Computed values

| crystal | space group | functional | result |
|---|---|---|---|
| monoclinic Mn₂FeCl₆ | C2/m, no. 12 | a test of r2SCAN+U's magnetic order (no splitting calculated) | HSE06 mean altermagnetic band splitting 0.000 eV |
| WC-type ruthenium monoboride | - | DFT (PBE) | formation energy per atom -0.3 eV/atom |
| SnNb3S6 | P6322 | r2SCAN+rVV10 | reaction energy for loss of solid sulfur 1.07 eV per S atom; relative mass loss Δm/m_0 for the first S removal step 5.4 % |
| hexagonal GaAlSiO₄ | P6₃, no. 173 | DFT (r2SCAN) | net magnetization 0.0 μ_B/atom |